{"formula": "Sb substituting for Ti in amorphous TiSi", "case": "sample mean, one value per site", "xc": "PBEsol on r2SCAN geometries", "remark": "not checked against measurements; a learned potential made the glass; only 2 sites gave a value; sites were chosen for an easy hop of the host's atom", "migration energy for exchange with a neighbouring Ti vacancy [eV]": 0.44}
{"formula": "Y substituting for Ti in amorphous Ti42Si8N50", "case": "sample mean, one value per site", "xc": "PBEsol on r2SCAN geometries", "remark": "not checked against measurements; a learned potential made the glass; some hops don't start from their lowest state; sites were chosen for an easy hop of the host's atom", "migration energy for exchange with a neighbouring Ti vacancy [eV]": 0.42}